* PtNi3Al6 [P3m1]: r²SCAN a-axis length 4.064 Å, unit-cell parameter c 9.907 Å, mass density 6.247 g/cm^3, average nearest-neighbour interatomic distance 2.429 Å, minimum nearest-neighbour distance 2.387 Å
* hexagonal Sn₆Nb₆Ca [P6/mmm, hexagonal], lead dopant on a tin site (site 2 of 3), 1 out of 18: r²SCAN a-axis length 5.791 Å, unit-cell parameter c 9.741 Å, average nearest-neighbor distance at the 6-coordinate dopant site 2.965 Å, relative change in volume per atom 0.297 %
* tetragonal Sn₅As₄P [I4/mmm, tetragonal]: r²SCAN a-axis length 4.037 Å, unit-cell parameter c 28.63 Å, mass density 6.576 g/cm^3, average nearest-neighbour interatomic distance 2.829 Å, minimum nearest-neighbour distance 2.779 Å
* TiTaMoAl [P4mm]: r²SCAN a-axis length 3.275 Å, unit-cell parameter c 6.106 Å, mass density 8.920 g/cm^3, average nearest-neighbour interatomic distance 2.751 Å, minimum nearest-neighbour distance 2.731 Å
* rhombohedral molybdenum diboride, zirconium dopant on a molybdenum site, 1 out of 8: r²SCAN a-axis length 3.026 Å, unit-cell parameter c 21.19 Å, average nearest-neighbor distance at the 10-coordinate dopant site 2.408 Å, relative change in volume per atom 2.397 %
* orthorhombic ZnSn₃O₄ [Amm2, orthorhombic]: HSE06+D3 a-axis length 3.826 Å, b-axis length 7.537 Å, unit-cell parameter c 19.37 Å, mass density 5.773 g/cm^3, average nearest-neighbour interatomic distance 2.098 Å, average interlayer spacing 4.843 Å
* PtCo₂, (001)-cut slab, around 11 Å in thickness: PBEsol a-axis length 3.647 Å, b-axis length 3.647 Å, average nearest-neighbour interatomic distance 2.488 Å, vertical height h between the lowest and highest atoms 9.040 Å
* monoclinic Cu₂Au₄Sr₃ [C2/m, monoclinic], silver dopant on a copper site, 1 out of 6: r²SCAN a-axis length 11.39 Å, b-axis length 4.565 Å, unit-cell parameter c 8.937 Å, average nearest-neighbor distance at the 3-coordinate dopant site 2.723 Å, relative change in volume per atom 1.035 %
* YMnVSi2 [I-4m2]: r²SCAN (remark: doubtful) a-axis length 3.959 Å, unit-cell parameter c 10.74 Å
* monoclinic WPO₅ [C2/c, monoclinic]: r²SCAN a-axis length 7.112 Å, b-axis length 7.858 Å, unit-cell parameter c 7.271 Å
* trigonal AlIn₂P₂As [P3m1, trigonal], zinc dopant on an indium site (site 1 of 4), 1 out of 16: r²SCAN a-axis length 4.092 Å, unit-cell parameter c 20.26 Å, average nearest-neighbor distance at the 4-coordinate dopant site 2.418 Å, relative change in volume per atom -1.129 %
* rhombohedral AgRb₅As₂ [R3̄m, rhombohedral]: HSE06 a-axis length 6.011 Å, unit-cell parameter c 28.39 Å, mass density 3.842 g/cm^3, average nearest-neighbour interatomic distance 3.209 Å, minimum nearest-neighbour distance 2.536 Å